Computed values

r2SCAN gives Ir₂SnP (space group P2₁/c, monoclinic) a density of states at the Fermi level of 0.027 per eV per atom.
r2SCAN gives Rh₂PtZn₃ (space group P4/mmm, tetragonal) a CIELAB lightness L* of 79, a CIELAB a* of -1, a CIELAB yellow-blue coordinate b* of 2 and a CIELAB chroma C* of 2.
r2SCAN+U+rVV10 predicts that KBiVCl6 (space group P-31c) has an abs(C_Q) for Bi of 64.2 MHz, a maximum bismuth nuclear quadrupole resonance (NQR) frequency of 10.7 MHz, an electric field gradient V_zz at V of 0.109 ×10²¹ V/m², a (V_xx − V_yy)/V_zz at the V site of 0.00, an abs(C_Q) for V of 0.137 MHz and a maximum vanadium nuclear quadrupole resonance (NQR) frequency of 0.029 MHz.
r2SCAN+rVV10 predicts that Am₂(C₂O₄)₃·6H₂O (space group P1̄, triclinic) has a nearest-neighbour H–O distance of 0.97 angstrom, a nearest-neighbour C–O distance of 1.24 angstrom and a nearest-neighbour Am–O distance of 2.42 angstrom.
r2SCAN+U gives AgV₂(PO₄)(P₂O₇) (space group C2/c, monoclinic) an effective hole mass 2° away from the [101] direction of 3.8 m_e, an effective hole mass 16° away from the [101̄] direction of 11 m_e and a m_h* (∥ b) of 13 m_e.
r2SCAN gives La2HTe2F (space group P-6m2) a mean net atomic charge of La from Bader analysis of 1.88 e, a mean net atomic charge of H from Bader analysis of -0.63 e, a mean net atomic charge of Te from Bader analysis of -1.14 e and a mean net atomic charge of F from Bader analysis of -0.84 e.
r2SCAN predicts that Ca₂Cd₂As₃ (space group C2/m, monoclinic) has a mean net atomic charge of Ca from Bader analysis of 1.45 e, a mean net atomic charge of Cd from Bader analysis of 0.41 e and a mean net atomic charge of As from Bader analysis of -1.24 e.
r2SCAN predicts that TaW₄Si₁₀ (space group I4/mmm, tetragonal) has a volume-specific absorption cross-section σ_abs/V of a small sphere in H₂O (400–700 nm) of 4.4 μm²/μm³ and a volume-specific absorption cross-section σ_abs/V of a small sphere in H₂O (700–1350 nm) of 3.1 μm²/μm³.